DFT results

- AlInO8Ta2 [Cm, monoclinic]: DFT-PBEsol harmonic average of the effective mass of holes over crystal directions 2.853 mₑ
- O4STe [C2/c, monoclinic], 8 GPa: r²SCAN+D3(BJ) average electron effective mass 0.94 mₑ
- Hf2ZrO [Cc], +0.5% biaxial strain in the (001) plane: r²SCAN+D3(BJ) average DOS within approximately ±0.2 eV of the Fermi level 0.303 states/eV per atom, elastic strain energy 0.820 meV/atom, average in-plane normal stress (+ tensile, − compressive) 1.476 GPa
- HfNSc [P-6m2, hexagonal], 2.5 GPa: DFT (r2SCAN) unit-cell edge length a 3.146 Å, c 10.61 Å, volumetric mass density 8.670 g/cm³, average nearest-neighbor distance ⟨d_NN⟩ 2.359 Å, shortest N–X distance (X in the first shell) 2.185 Å, d_max from N to its first coordination shell 2.272 Å
- FeLu4Zn3 [P4/mmm, tetragonal]: DFT-PBEsol average DOS within approximately ±0.2 eV of the Fermi level 0.743 states/eV per atom, modulus of rigidity (Hill average) 41.92 GPa, modulus of elasticity (Hill average) 107.6 GPa, stiffness matrix element C11 131.7 GPa, stiffness matrix element C12 53.85 GPa, stiffness matrix element C13 66.03 GPa
- Ba2InPSb [P21/m, monoclinic], 0.5 GPa: DFT-PBEsol mean atomic volume 33.9 Å³ per atom
- Cu3Fe2Ge [P63/mmc, hexagonal]: DFT-PBEsol calculated energy band gap 0.00 eV
- Cd3MgSTe3 [R3m, rhombohedral]: DFT (LDA) harmonic average of the effective mass of holes over crystal directions 0.189 mₑ
- Nb4W5 [I4/mmm, tetragonal], +3.6% [110] uniaxial strain: DFT (r2SCAN) unit-cell edge length a 9.769 Å, c 3.190 Å, volumetric mass density 14.10 g/cm³, average nearest-neighbor distance ⟨d_NN⟩ 2.727 Å, shortest Nb–X distance (X in the first shell) 2.718 Å, d_max from Nb to its first coordination shell 3.370 Å
- Ge3Se3SnTe [Pm, monoclinic], under biaxial strain of +2.4% in the (001) plane: DFT (r2SCAN) harmonic average of the effective mass of holes over crystal directions 0.533 mₑ
- W2MoO6 [P-31m]: WC calculated energy band gap 0.00 eV
- Ga4TaZr [P6/mmm, hexagonal]: DFT-PBEsol average DOS within approximately ±0.2 eV of the Fermi level 0.802 states/eV per atom